First-principles data

At the GGA-PBEsol level, orthorhombic NiPtGeSi in Pmn2₁ shows a formation enthalpy of -0.5 eV atom⁻¹. According to DFT-LDA, the (11-20) surface of LiFeSSe in P3m1 (3.5 Å film) (remark: doubtful) has a density of electronic states g(E) within roughly 0.2 eV on either side of the Fermi level of 1.273 states/eV per atom.